{"formula": "Ti₆Ga₂As", "sg": "P6̄2m", "xc": "optPBE-vdW", "DOS within ~0.4 eV of EF [states/eV per atom]": 0.946}
{"formula": "BaPdSi3", "sg": "I4mm", "case": "(100) surface, 6.6 Å film", "xc": "HSE", "DOS within ~0.2 eV of EF [states/eV per atom]": 0.481}
{"formula": "famatinite Cu₃SbS₄", "sg": "I4̄2m", "case": "Na replacing Cu (Na(Cu)) (site 1 of 2), 1 in 12", "xc": "GGA-PBEsol", "substitution energy E_sub [eV]": -0.74}
{"formula": "C15 TiCr₂", "case": "La replacing Ti (La(Ti)), 1 in 8", "xc": "r2SCAN+rVV10+SOC", "DOS within ~0.4 eV of EF [states/eV per atom]": 0.736}